Calculated properties

crystal  space group  theory  remark  result
Be2Ge2As3P  C2, #5  r2SCAN meta-GGA  -  crystal density 4.54 g cm⁻³; energy relative to competing phases 3 meV/atom; cohesive energy of the solid 3.68 eV per atom
Cu10Ni5BN  P3m1, #156  r2SCAN meta-GGA  the magnetic order is undecided  maximum magnetic moment on an individual atom 0.80 Bohr magnetons; magnetic polarization J 0.20 T; abs(P(E_F)) 42 %; energy of the lowest non-ferromagnetic order relative to the ferromagnetic state 1 meV per magnetic atom
Sn3In8Zn4MoP15O  Pm, #6  r2SCAN meta-GGA  the magnetic order is undecided  maximum magnetic moment on an individual atom 0.49 Bohr magnetons; magnetic polarization J 0.02 T; energy of the lowest non-ferromagnetic order relative to the ferromagnetic state 1 meV per magnetic atom
GeSiSe4  P21  r2SCAN+D4  -  crystal density 4.18 g cm⁻³; energy relative to competing phases 4 meV/atom